Simulation summary

crystal  symmetry  system  functional  remark  result
GaAs  F-43m, #216  Mg on Ga's site at the perfect screw dislocation, Burgers vector 1/2⟨110⟩, line along ⟨110⟩, core structure: glide set, reconstructed with a double period, one defect per 16.0 Å of line  DFT-r2SCAN  -  d_min(Mg–X) in bulk, X = any neighboring atom, charge state -1 2.54 angstrom; Löwdin partial charge of Mg in the bulk for the -1 charge state 1.43 e
Cu  Fm-3m, #225  Mg on Cu's site at the 1/2⟨110⟩ 60° dislocation, Burgers vector 1/2⟨110⟩, line along ⟨110⟩, glide plane (111), one defect per 7.6 Å of line  DFT-PBEsol  -  nearest-neighbor distance of Mg in the bulk 2.55 angstrom; Löwdin atomic charge on Mg (bulk) 0.94 e
an extra Mg atom in amorphous AlN  -  charge +2, mean over cells' lowest sites  DFT-r2SCAN  this method missed its lab check; a learned potential made the glass  nearest-neighbour distance from Mg 2.00 angstrom
Mg atom dissolved interstitially in amorphous Si3N4  -  charge 0, mean over cells' lowest sites  DFT-r2SCAN  this method missed its lab check; a learned potential made the glass; the guest binds to a flaw of the glass in some cells  nearest-neighbour distance from Mg 2.02 angstrom
extra Mg atom in organosilicate glass (SiCOH), CH2 bridge fraction 25%  -  charge 0, mean over cells' lowest sites  DFT-r2SCAN  this method missed its lab check; the glass is a bond-switching model  nearest-neighbour distance from Mg 1.73 angstrom
AlN  P63mc, #186  Mg on Al's site at the threading screw (c-type) dislocation, Burgers vector [0001], line along [0001], lowest core structure found, one defect per 10.0 Å of line  DFT-r2SCAN  -  shortest interatomic distance to Mg at the core in charge state -1 2.21 angstrom; Löwdin Q(Mg), core site, charge state -1 1.65 e; separation between the most favourable binding site and the centre of the dislocation core in charge state -1 1.9 angstrom; excess Voronoi cell volume in the defect-free core at its preferred segregation site (charge state -1) 18.8 %
an extra Mg atom in silicon-rich hydrogenated amorphous silicon nitride (SiN:H) with 13% H  -  charge 0, mean over cells' lowest sites  DFT-r2SCAN  this method missed its lab check; the glass is a bond-switching model  nearest-neighbour distance from Mg 1.90 angstrom
GaN  P63mc, #186  interstitial Mg at the threading screw (c-type) dislocation, Burgers vector [0001], line along [0001], lowest core structure found, one defect per 10.4 Å of line  DFT-r2SCAN  -  shortest interatomic distance to Mg at the core in charge state 0 1.98 angstrom; Löwdin Q(Mg), core site, charge state 0 1.67 e; separation between the most favourable binding site and the centre of the dislocation core in charge state 0 2.3 angstrom; excess Voronoi cell volume in the defect-free core at its preferred segregation site (charge state 0) 0.6 %
Rh  Fm-3m, #225  Mg on Rh's site at the 1/2⟨110⟩ edge dislocation, Burgers vector 1/2⟨110⟩, line along ⟨112⟩, glide plane (111), one defect per 9.3 Å of line  DFT-PBEsol  -  nearest-neighbor distance of Mg in the bulk 2.69 angstrom; Löwdin atomic charge on Mg (bulk) 1.16 e